DFT results

Q: What does LDA give for Hg3Bi2I2 (space group P-1) (remark: doubtful: it includes the strain energy of another functional's geometry)?
A: The formation energy is -0.2 eV per atom.